crystal & space group & system & method & remark & result \\
\hline
SiF2I2 adsorbed on Ru/Si-terminated CsCl-type RuSi(110) & - & - & RPBE//rev-vdW-DF2 & the same calculation in rev-vdW-DF2 missed its lab check; an adsorbed state has a lower form, perhaps behind a barrier & E_ads (negative if bound) 0.28 eV; formation energy referenced to gas-phase HF, SiH₄, HI and H₂ -3.09 eV \\
zinc-blende SiGe & - & Va_{Si}-Hᵢ pair, an ordered alloy, charge -2, spin 1/2, about Cs symmetry, nucleus: Si with 4 Ge at 2.40 Å, 6.22 Å from the atom with the most spin, mean of 2 alike & r2SCAN on HSE06 geometries & - & net unpaired spin inside the atomic Voronoi polyhedron 0.009 electrons \\
gas-phase reaction SnCl2(SMe2) → SnCl2 + Me2S & - & - & CCSD(T)//PBE0-D3(BJ) & not checked against measurements & enthalpy of bond dissociation at 298 K 79.6 kJ mol⁻¹ \\
monoclinic HfO₂ & - & Va_{Hf}, charge -3, spin 1/2, about C1 symmetry, nucleus: O with 2 Hf at 2.05 to 2.09 Å and 1 O at 2.20 Å, with the most spin & HSE06 & this charge is never the stable one & ¹⁷O principal hyperfine coupling constant (smallest in magnitude) 73.3 MHz; intermediate-magnitude principal value of the ¹⁷O hyperfine tensor 76.1 MHz; ¹⁷O A-tensor eigenvalue of largest magnitude -288 MHz; A_iso^core(¹⁷O) 104 MHz \\
underdense amorphous InGaZnO₄ of density 4.75 g/cm³ & - & O atom (bonded to 1 In, 1 Ga and 1 Zn; 3.16 Å from the defect) at an O vacancy holding one H (charge +1; as H on metal; the missing O was bonded to 1 In and 2 Ga; nearest metals In at 2.0 Å, Ga at 2.7 Å, Ga at 2.9 Å, Zn at 3.2 Å and Zn at 3.3 Å) & r2SCAN & not checked against measurements; a learned potential made the glass; includes a lasting rearrangement of the glass; without the cell's charged background, about 0.2 eV higher per unit of positive charge; with the core hole its sign may differ & initial-state chemical shift of the O 1s binding energy from its mean in the defect-free film -0.31 eV; O 1s BE shift (initial state only, same atom, defective minus pristine) -0.02 eV \\
amorphous In-Zn oxide (In:Zn = 1:3) & - & In atom (bonded to 5 O; to 6 O without the defect; 2.56 Å from the defect) at an O vacancy (charge +2; the missing O was bonded to 1 In and 3 Zn; nearest metals Zn at 2.0 Å, Zn at 2.3 Å, In at 2.6 Å, Zn at 2.7 Å and Zn at 3.3 Å) & r2SCAN & such values missed their lab check, which had only other elements; a learned potential made the glass & ¹¹⁵In C_Q 304 MHz; asymmetry η_Q of the quadrupole coupling tensor 0.46 \\
monoclinic Al₃YN₄ & Cm, No. 8 & As_{Y}, alloy with ordered site occupancies & HSE06 & the host's gap may be too narrow & (2+/0) CTL above the VBM 2.78 eV; (2+/0) CTL below the CBM 0.96 eV \\
cubic GaAs & F4̄3m, No. 216 & uniaxial tension along [100] superimposed on a constant hydrostatic pressure of 4 GPa, other stress components relaxed, stress and strain relative to the hydrostatic state & r2SCAN & - & lateral strain ε_lat parallel to [010] at 15% axial extension -3.8 %; lateral strain ε_lat parallel to [010] at 17.5% axial extension -4.2 %; lateral strain ε_lat parallel to [010] at 20% axial extension -4.6 %; lateral strain ε_lat parallel to [010] at 22.5% axial extension -5.0 %; lateral strain ε_lat parallel to [010] at 25% axial extension -5.4 %; lateral strain ε_lat parallel to [010] at 27.5% axial extension -6.0 % \\
free pair of neutral cadmium and cesium atoms & - & head-on impact, CM-frame energies, lowest electronic state obtained & scalar-relativistic MP2 & not checked against measurements & turning-point distance for a collision energy of 1000 eV 0.736 Å; turning-point distance for a collision energy of 3000 eV 0.530 Å \\
Ru(0001) with 1 ML of H in fcc sites & - & surface Ru atom (bonded to 2 H and 9 Ru, and to Zr of the adsorbate; level with the adsorbate-free surface's top heavy atom; one of 2 alike) beside intact adsorbed Zr(NMe2)4, areal coverage of 0.99 per square nanometer & PBEsol ΔSCF on r2SCAN+rVV10 geometries & its lab check passed, but had no case like this; partly dissociated, with a bond stretched by over 18%; a bond of the surface opens & Ru 3d5/2 core-level binding energy relative to E_F (calibrated against one experimental peak) 279.70 eV; Ru 3d5/2 CLS relative to the substrate component -0.30 eV \\
non-crystalline In–Ga–Zn oxide with [In]:[Ga]:[Zn] = 2:2:1 & - & O atom (bonded to 1 In, 2 Ga and 2 Zn at 2.06 to 2.24 Å), quenched, defect-free, sample ID 3 & HSE06 on r2SCAN geometries & such values missed their lab check; a learned potential made the glass & ¹⁷O NMR quadrupolar coupling parameter C_Q 2.56 MHz \\
hexagonal MoP & P6̄m2, No. 187 & Coᵢ migration & r2SCAN & - & Bader charge on Co at the saddle point -0.05 e; Co magnetic moment at the saddle point 0.0 μB; saddle-point relaxation volume 13.3 Å^3; minimum Co-Mo distance at the transition state 2.20 Å; minimum Co-P distance at the transition state 2.40 Å \\
a-SiO₂ (4.1 OH/nm²) bearing O-MoOCl₃* from O-H* + MoOCl₄ → O-MoOCl₃* + HCl & - & H2 adsorbed, 1.45 nm² surface unit cell, gas-phase pressure of 10 Pa & transition-state theory on ωB97M-V//r2SCAN+rVV10 & not checked against measurements; one patch of a glass that a learned potential made; the slab has a lower form & log10(θ) at adsorption-desorption equilibrium for the intact molecule, 250 °C, reactions ignored -6.7 \\
SiH(CH3)3 adsorbed on Co(0001) & - & - & optB88-vdW//rev-vdW-DF2 & the same calculation in rev-vdW-DF2 missed its lab check on binding energies; some starts fell apart, so it may be short-lived & harmonic Gibbs free energy of adsorption at 10 Pa and 200 °C 0.57 eV; harmonic Gibbs free energy of adsorption at 10 Pa and 300 °C 0.78 eV; harmonic Gibbs free energy of adsorption at 10 Pa and 400 °C 0.99 eV \\
glassy Ga₂O₃ & - & Ga atom (neighbours O at 1.84, 1.85, 1.87 and 1.89 Å; nearest metal Ga at 2.93 Å; 4.32 Å from the defect) at an O vacancy (charge +1; the missing O was bonded to 3 Ga; nearest metals Ga at 1.7 Å, Ga at 2.1 Å, Ga at 2.4 Å, Ga at 3.2 Å and Ga at 3.4 Å) & HSE06 on r2SCAN geometries & a learned potential made the glass; this form is never the stable one in HSE06 & N_s↑ − N_s↓ in the atom's PAW sphere 0.003 electrons; p-orbital spin population in the atom's PAW sphere 0.002 electrons; d contribution to the atomic spin moment inside the PAW sphere 0.000 electrons \\
the aqueous cleavage of the Si-O bond of Si(OSiH3)(OH)2-OSiH3 (a cluster model of SiO2) by H2PO4⁻ & - & 3 further explicit waters, etchant at 1 mol/L, associative path & LC-ωPBE-D3(BJ)/SMD//B3LYP-D4 & this method missed its lab check & activation free energy at 25 °C (largest rise from the reactants or any earlier minimum) 53.9 kJ mol⁻¹; per-bond log10 TST rate (rate in s⁻¹) for 1 M etchant at T = 25 °C 3.4 \\
4-layer WS₂ with AbA CaC BcB CbC stacking & - & stacking written from the bottom layer up, anion sites capitalized & optB86b-vdW & not checked against measurements & unit-cell parameter frozen at the single-layer value 3.168 Å; interlayer adhesion energy per interface 25.16 meV Å⁻²; electrostatic potential difference (vacuum above minus vacuum below) 115.4 mV; 2D electric polarization along the upward surface normal 1.022 pC/m \\
gaseous MoEtCl4⁺ & - & triplet, rearranged, cation of: tetrachloro(ethyl)molybdenum & ωB97X-D3(BJ) & - & smallest Mo–C separation 3.446 Å; smallest Mo–Cl separation 2.188 Å \\
NF₃ adsorbed on silicon (100)-(2×1) with one NH₂ and one H on every dimer, the NH₂ groups lined up on the same side of the row & - & coverage 0.85 per nm², reacted: split into N (on Si) and 3 × F (on Si), 3 F-N bonds opened & HSE06-D3//r2SCAN+rVV10 & not checked against measurements; other products may be lower & energy change on reactive adsorption of the gas-phase molecule (negative if exothermic) -10.74 eV \\
thermal atomic layer deposition of Mo on Mo(110) from MoCl₅ and N₂H₄, with MoCl₅ dosed first & - & doses: 10 Pa for 2 s then 100 Pa for 10 s, with 5 s purges & a mean-field microkinetic model on r2SCAN+rVV10//rev-vdW-DF2 (worse than guessing on published processes) & this model missed its lab check; saturation is unsure, as dense layers rebuild the surface; no growth of Mo, with solid MoCl2 favoured; that may be false, as this functional puts deposition too far uphill; not yet steady & net growth per cycle (GPC) of Mo at 100 °C 0.00 atoms/nm² \\
reactant complex of the gas-phase reaction Si(CH3)2(N(CH3)2)2 + C6H5OH → Si(CH3)2(OC6H5)(N(CH3)2) + HN(CH3)2 & - & singlet; second reactant: a molecular model of a phenolic hydroxyl; surface modeled: an oxidised carbon mask, or a resist & PBE0-D3(BJ)//ωB97X-D3(BJ) & not checked against measurements & 298 K enthalpy referenced to the isolated reactants -40.7 kJ mol⁻¹ \\
a-In-Ga-O (cation ratio In:Ga = 1:1) & - & O atom (bonded to 2 In and 1 Ga; 3.91 Å from the defect) at an O vacancy holding two H (charge 0; as two H on metals; the missing O was bonded to 1 In and 2 Ga; nearest metals Ga at 1.9 Å, Ga at 2.0 Å, In at 2.2 Å, In at 3.2 Å and Ga at 3.2 Å) & HSE06 on r2SCAN geometries & such values missed their lab check; a learned potential made the glass & ¹⁷O NMR quadrupolar coupling parameter C_Q 5.30 MHz \\
RP-phase Sr₃Ti₂O₇ & - & at zero stress & r2SCAN+rVV10 & not checked against measurements & energy relative to 2 perovskite SrTiO3 + 1 rock-salt SrO -234.1 meV per formula unit \\
Cl_O defect in a-In-Ga-Zn-O with a cation ratio of In:Ga:Zn = 2:1:2 & - & first shell of the O site before the defect is introduced: Ga at 1.82 Å, In at 2.17, 2.27 and 2.31 Å & r2SCAN & a learned potential made the glass; not checked against measurements; one site in one model; in a larger cell the conduction band may take its electrons & (+/−) CTL below the CBM -1.21 eV \\
bare AlN(10-10) & - & band of the Mo-N stretch of N bonded to two Al and Mo (one mode per cell) at the reacting site after the step MoO2Cl2 → MoO2Cl* + Cl*, 0.9 nm² supercell & r2SCAN+rVV10 & the product may have lower forms & average length of the stretching bonds 1.827 Å; Cartesian IFC between the bonded atoms in the bond direction 26.8 eV/Å²; assigned motion's contribution to the vibrational band 57 % \\
Al$_{2}$Ti intermetallic & Cmmm, orthorhombic & Cl substituting for Al in an off-center position, the 2d Al site, with the a axis shorter than b & r2SCAN & not checked against measurements & relative formation energy of Cl (most stable site = 0) under extreme Al-rich conditions, at which a native defect forms at no energy cost 1.76 eV; relative formation energy of Cl (most stable site = 0) under extreme Ti-rich conditions, at which a native defect forms at no energy cost 0.01 eV; formation energy relative to the most stable Cl site, at the midpoint of the chemical potential range 0.60 eV \\
gaseous HNC & - & name: hydrogen isocyanide & binary-encounter-Bethe (BEB) theory on Hartree-Fock orbitals with an ωB97M-V threshold & not checked against measurements & total electron-impact ionization cross section at 200 eV 2.94 Å²; total electron-impact ionization cross section at 500 eV 1.76 Å²; total electron-impact ionization cross section at 1000 eV 1.08 Å² \\
CCH₂CH₂CHCCH₂CHC + O → CCH₂CH₂CCCH₂CHC + OH reaction with all species adsorbed on Ir(211) & - & - & r2SCAN+rVV10//rev-vdW-DF2 & the same calculation in rev-vdW-DF2 missed its lab check & activation energy relative to the separately adsorbed reactants 1.47 eV \\
amorphous Al2O3 on amorphous SiO2 & - & Al atom (bonded to 4 O at 1.70 to 1.80 Å; 2.3 Å from the defect's centre; at the interface) at interstitial H (charge +1; 1.5 Å into the amorphous SiO2 from the interface) in a stack & PBEsol ΔSCF on HSE06 geometries & atoms' shifts narrowly missed their lab check; one small model of the interface; includes a wider rearrangement of the stack; the frozen core made Al's shifts 12% off in test molecules & final-state contribution to the Al 2p core-level shift relative to the same atom without the defect 0.06 eV \\
β-Si3N4(0001) with 6.0 NH2 and 6.0 NH per nm² & - & band of the symmetric N-H stretch of hydrogen-bonded NH2 bonded to Si (one mode per cell) at the reacting site before the step N-MoF5* + NH3 → N-MoF4(NH2)* + HF (earlier: MoF6 binds at N-H and loses F as HF; one surface proton had also moved), 1.5 nm² cell & r2SCAN+rVV10 & not checked against measurements & integrated IR absorption intensity per cell, polarised along the surface normal 3.3 km/mol \\
a-Ga-Zn-O (cation ratio Ga:Zn = 5:1) & - & O atom (bonded to 3 Ga at 1.86 to 2.00 Å), quenched, defect-free, sample ID 2 & r2SCAN & such values missed their lab check; a learned potential made the glass & ¹⁷O NMR quadrupolar coupling parameter C_Q 4.11 MHz; asymmetry η_Q of the quadrupole coupling tensor 0.57 \\
the reaction COOH* → CO* + OH* on Rh(111) & - & - & rev-vdW-DF2 & - & C-O bond length in the transition state (breaking bond) 1.73 Å; abs(ν_imag) at the TS, rigid slab 291 cm-1; total net Bader charge of the adsorbed species in the TS geometry -0.37 e; ZPE(TS) − ZPE(reactant state) -0.08 eV \\